DFT results

r²SCAN run on V2WSiGe5 (P1), -2.4% uniaxial strain along [010] finished: length of lattice vector a = 4.757 Å, lattice parameter b = 4.657 Å, lattice parameter c = 6.575 Å, mass density = 8.841 g cm⁻³, mean NN distance = 2.545 Å, shortest V nearest-neighbour distance = 2.538 Å